Simulation summary

A surface Mo atom (bonded to 10 Mo, and to Ti of the adsorbate; level with the adsorbate-free surface's top heavy atom; one of 2 alike) beside the adsorbed product of the step TiCl2* → TiCl* + Cl* (earlier: TiCl4 dissociates at its bond to Cl, then the fragment gives Cl to the face) on bare Mo(110) slab (coverage 0.89 per nm²) was studied in r2SCAN+rVV10 (remark: the product may have lower forms), where its shortest bond length Mo-Mo equals 2.66 Å, its longest bond length Mo-Mo equals 3.16 Å and its bond length Mo-Ti (to the adsorbate) equals 2.54 Å.